DFT results

Compound, Symmetry, System, Theory, "min. Eg^dir (G0W0, HSE06 start) [eV]", Difference between the lowest direct and fundamental band gaps (E_dir − Eg) from G₀W₀ on top of HSE06 [eV]
B₂S₃ (diboron trisulfide), Cc, start: HSE06, G0W0@HSE06, 5.24, 0.00